Computed values

- fluorinated MgO(111), with 13.1 bridging F per nm², after replacing 1.1 O per nm² by 2 F each, 0.92 nm² cell: r2SCAN+rVV10 (remark: a rebuilt layer, which a real surface needn't reach; from a provisional projection) ⟨ICOHP⟩ of F–Mg bonds for an added F atom bound to 5 Mg with at least one of them over 0.6 Å higher than itself -0.86 eV, ICOBI_avg(F–Mg) for introduced F bound to 5 Mg (the highest of them more than 0.6 Å above that F) 0.07